With DD-PBE0 on HSE06 geometries, we obtain for a complex of a substitutional Sn dopant and a Ni interstitial defect in diamond cubic Si (charge +1, spin 1/2, about Cs symmetry, nucleus: Sn with 4 Si at 2.51 to 2.66 Å and 1 Ni at 2.52 Å, part of the defect, 2.52 Å from the atom with the most spin) (remark: sensitive to the k-mesh; the isotropic part lacks core polarization) an isotropic ¹¹⁹Sn hyperfine coupling a of -2.16 MHz and an axial ¹¹⁹Sn hyperfine coupling b (A∥ = a + 2b) of -88.6 MHz.
With harmonic transition-state theory on optB88-vdW//rev-vdW-DF2, we obtain for CH2C* → CHC* + H* on θ-CuAl2(101) (Al/Cu-terminated) (remark: the same calculation in rev-vdW-DF2 missed its lab check on barriers; the surface itself rearranges) a log10 of the forward rate constant in s⁻¹ (200 °C) of 2.0, a log10 of the forward rate constant in s⁻¹ (300 °C) of 3.9 and a log10 of the forward rate constant in s⁻¹ (400 °C) of 5.3.
Calculations on S migration by the interstitial mechanism in Ni2Si (Pnma) with RPBE on rescaled r2SCAN geometries (remark: not checked against measurements; the small cell strains the interstitial, raising its energy; the small cell strains the saddle, raising its energy; an unconverged hop may be higher) yield a migration barrier for diffusion in three dimensions (without zero-point energy) of 0.48 eV and a migration barrier for diffusion in three dimensions (with zero-point energy from r2SCAN) of 0.47 eV.
With r²SCAN, we obtain for ZnO (P63mc, no. 186) (wurtzite structure, in uniaxial strain normal to (0001), lateral lattice held) a distance between the Zn-O neighbours that the load stretches most (at 13.5% tensile strain) of 2.206 Å, a distance between the Zn-O neighbours that the load stretches most (at 15% tensile strain) of 2.278 Å and a distance between the Zn-O neighbours that the load stretches most (at 18% tensile strain) of 2.611 Å.
With HSE06 at r2SCAN's lattice, we obtain for B on C's site next to interstitial H in 3C-SiC (F-43m) (3C polytype, charge 0, C2v symmetry) a bond length B-H (at the defect) of 1.187 Å.
Calculations on CHNH2(a) → NH2(a) + CH(a) at the Al-terminated Ni2Al3(10-11) surface with RPBE//rev-vdW-DF2 (remark: not checked against measurements) yield a reaction energy (each species adsorbed separately) of -2.01 eV.
Calculations on the calcium vacancy on the calcium-terminated (100) face of C15-type Al2Ca (ideal cut, lowest-energy termination) with PBEsol (remark: the same calculation in r2SCAN missed its lab check on pure metals' adatoms; this ideal face wouldn't be stable in equilibrium) yield a migration barrier (along the faster of two perpendicular surface axes) of 1.47 eV, an activation energy of diffusion, formation plus migration (along the faster of two perpendicular surface axes, stoichiometric crystal at 300 °C) of 1.77 eV, a migration barrier (along the slower of two perpendicular surface axes) of 1.50 eV and an activation energy of diffusion, formation plus migration (along the slower of two perpendicular surface axes, stoichiometric crystal at 300 °C) of 1.79 eV.
Calculations on a Ga atom (bonded to 5 O; to 4 O without the defect; 2.55 Å from the defect) at an O vacancy holding two H (charge 0; as two H on metals; the missing O was bonded to 1 In, 1 Ga and 1 Zn; nearest metals Ga at 1.7 Å, Zn at 2.1 Å, In at 2.2 Å, Zn at 3.4 Å and Ga at 3.5 Å) in amorphous In-Ga-Zn oxide (In:Ga:Zn = 2:1:2) with r²SCAN (remark: such values missed their lab check; a learned potential made the glass) yield a quadrupole coupling C_Q of ⁷¹Ga of 4.6 MHz and a field-gradient asymmetry η of 0.89.
Calculations on interstitial Sn in amorphous ZrO2 (charge 0, mean over cells' lowest sites) with r²SCAN (remark: not checked against measurements; a learned potential made the glass) yield a solution energy (against bulk Sn) of 2.63 eV and a solution energy (against a free Sn atom) of -0.50 eV.
Calculations on a complex of a Zn atom occupying a Ga lattice site and a Ga vacancy in cubic GaAs (net spin 2 μB at charge 0 and 1 μB at charge -1) with r²SCAN (remark: the same atoms are lower as another defect; it has rearranged away from the named sites; the spin is unsure; from an extrapolated curve; such values missed their lab check) yield a relaxation energy (charge 0, from the geometry of charge -1) of 0.32 eV.
With r2SCAN with HSE06 band edges + a polaron self-interaction correction, we obtain for Ag on Zn's site in Zn4SeS3 (P-43m) (an ordered alloy) (remark: this method missed its lab check on levels) a zero phonon line (electron capture at charge 0) of 2.11 eV, a relaxation energy (electron capture at charge 0) of 0.23 eV, a mean phonon energy (electron capture at charge 0) of 29 meV, a lower bound on the Huang Rhys factor (electron capture at charge 0) of 7.9, a classical barrier to nonradiative capture (electron capture at charge 0) of 3.89 eV and an emission width at 300 K (electron capture at charge 0) of 0.27 eV.
Calculations on a complex of a Fe atom occupying a Ga lattice site and the N self-interstitial in α-GaN (net spin 4 μB at charge +2 and 3 μB at charge +1) with HSE06 (remark: may be a broken-symmetry spin state) yield a mass-weighted displacement ΔQ between the charge states (+2/+1) of 2.90 amu^½ Å and a largest displacement of an atom between the charge states (+2/+1) of 0.26 Å.